Calculated properties

In₂AuPd₈ [Immm] by GGA-PBEsol (remark: without LO-TO splitting) -> highest phonon wavenumber at q = 0 (without LO–TO splitting) 214 cm-1
In₅AlCu₄Ni₄ [Amm2] by PET-OMat-S (machine-learned potential) -> formation energy from the elements 0.0 eV/atom
RuHf₂Si₂ [P4/mbm], Siᵢ⁰, 30-atom supercell, referenced to the pure elements by MACE-MPA-0 (machine-learned potential) -> energy of formation 0.6 eV
InMn₄Zr [F4̄3m], Sc_Zr, on 1 of 4 sublattice sites by HSE06 hybrid DFT -> D(E) averaged from about 0.4 eV below to about 0.4 eV above E_F 0.408 states/eV per atom, spin polarization around the Fermi energy -36.34 %, total spin moment per cell 60.1 μ_B, maximum spin magnetic moment on a single atom 4.179 μ_B
silver(I) tricyanomethanide [Ima2], Cu_Ag, on 1 of 4 sublattice sites by DD-r²SCANH -> calculated maximum gap around the Fermi energy 5.399 eV, calculated HOMO-LUMO energy gap ΔE_HL 5.399 eV
PdCo₂Sc₃ [P4/mmm], Zn_Co, on 1 of 8 sublattice sites by r²SCAN+rVV10 (remark: doubtful) -> total spin moment per cell 3.173 μ_B
Sc2MnRh3 [Cmmm], (100) surface, 4.4 Å film by r2SCAN meta-GGA -> specific surface energy 1.8 J/m²
Ga₅InN₂As₄ [Pm], Sb_As (site 3 of 4), on 1 of 8 sublattice sites by PBEsol+D3(BJ) (remark: doubtful: it includes the strain energy of another functional's geometry) -> energy of substitution 0.7 eV
BiAlS₂ [C2/m], Sn_Al, on 1 of 8 sublattice sites by r2SCAN meta-GGA -> D(E) averaged from about 0.4 eV below to about 0.4 eV above E_F 0.111 states/eV per atom
AgCs₂Cl (001) surface [Cmcm], film thickness 9.8 Å by GGA-PBEsol -> specific surface energy 0.2 J/m²
RhNiCu2 [I-4m2], (100) surface, 3.6 Å film by GGA-PBEsol -> net magnetization 0.2 μB/atom
GaIrZr₄ [P4/mcc], Zr_Ir⁰, 24-atom supercell, referenced to the pure elements by r2SCAN meta-GGA -> energy of formation 3.2 eV
RhAsTe (001) surface [P2₁3], film thickness 6.2 Å by HSE06 hybrid DFT -> calculated E_g^dir 0.839 eV
Ni₅Ba₆O₁₅ [R32], Ge_Ni (site 3 of 3), on 1 of 5 sublattice sites by PBEsol+DMFT -> highest long-lived on-site d-electron moment in the paramagnetic (PM) phase 1.923 μ_B, maximum equal-time d-shell moment 1.949 μ_B
ordered NbS₀.₅Se₁.₅ [P6̄m2], S_Se⁰ (site 3 of 3), 36-atom host supercell by r²SCAN+D3(BJ) -> D(E) averaged from about 0.4 eV below to about 0.4 eV above E_F 0.708 states/eV per atom
Pd7CuP2 [I4/mmm], (100) surface, 5.8 Å film by r²SCAN+SOC (remark: doubtful) -> D(E) averaged from about 0.2 eV below to about 0.2 eV above E_F 0.368 states/eV per atom
ytterbium nickel borocarbide [I4/mmm], Fe_Ni, doped with 25% iron by r2SCAN meta-GGA (remark: doubtful: the average over energy may be far from the value at the Fermi level itself, and can even change the other way) -> D(E) averaged from about 0.4 eV below to about 0.4 eV above E_F 1.569 states/eV per atom
FeRb₂Se₂O₆ [R3̄m], Fe_Se⁰, 44-atom host supercell by GGA-PBEsol -> total spin moment per cell 18 μ_B, maximum spin magnetic moment on a single atom 3.600 μ_B
SnIn₂Rh₂ (100) surface [P4/mbm], film thickness 3.5 Å by rev-vdW-DF2 -> D(E) averaged from about 0.2 eV below to about 0.2 eV above E_F 0.817 states/eV per atom
Sn₄Ni₂Ca₃ [C2/m], Ga_Sn (9-fold site), on 1 of 16 sublattice sites by r²SCAN+rVV10 -> D(E) averaged from about 0.4 eV below to about 0.4 eV above E_F 0.483 states/eV per atom
NbCrCa₂O₆ (010) surface [P2₁/c], film thickness 5.5 Å by r²SCAN+rVV10 (remark: not the ground state) -> maximum spin magnetic moment on a single atom 2.327 μ_B
Ag₂TeI₄ [I4/m] by optB88-vdW (remark: doubtful: it includes the strain energy of another functional's geometry) -> formation energy from the elements -0.4 eV/atom
AgAu₂Pd₆ (100) surface [C2/m], film thickness 8.4 Å by r²SCAN+SOC (remark: doubtful: it includes the strain energy of another functional's geometry) -> specific surface energy 1.7 J/m²
Zn₃Pd₂Sc [P6/mmm] by PET-MAD-S 1.6 (machine-learned potential) -> isotropic shear modulus μ (Hill approximation) 45.89 GPa, Young's modulus (Voigt–Reuss–Hill average) 120.5 GPa, second-order elastic constant C11 156.0 GPa, second-order elastic constant C12 73.79 GPa, second-order elastic constant C13 76.38 GPa, second-order elastic constant C33 211.9 GPa
GaIr₂TiLa (100) surface [I4̄m2], film thickness 8.1 Å by optB88-vdW -> workfunction 3.3 eV
ZnZrSc₄ (110) surface [P4/mmm], film thickness 9.1 Å by r2SCAN meta-GGA -> avg. NN distance r_NN 2.935 Å, slab thickness between the outermost nuclei 6.809 Å, separation of the closest pair of atoms 2.814 Å
Rh₂MgSi [Fm3̄m], Si_Mg⁰, 32-atom supercell, referenced to the pure elements by AM05 (remark: doubtful: it includes the strain energy of another functional's geometry) -> energy of formation 0.0 eV
RhSnTe [P21/c], (110) surface, 8.8 Å film by HSE06 hybrid DFT -> electron affinity 4.7 eV
YZnRhGe2 [I-4m2], (100) surface, 6.0 Å film by AM05 (remark: doubtful: it includes the strain energy of another functional's geometry) -> specific surface energy 1.6 J/m²
In₃Se₄ [R3̄m], Sb_In (6-fold site), on 1 of 12 sublattice sites by rMS-RPBEl -> D(E) averaged from about 0.4 eV below to about 0.4 eV above E_F 0.253 states/eV per atom
Al₄NiSc [P2₁/m], Hg_Al (4-fold site), on 1 of 16 sublattice sites by HSE06 hybrid DFT -> D(E) averaged from about 0.4 eV below to about 0.4 eV above E_F 0.263 states/eV per atom
Pt₁₄MoNb [P4/mmm] by EV93 -> D(E) averaged from about 0.4 eV below to about 0.4 eV above E_F 0.924 states/eV per atom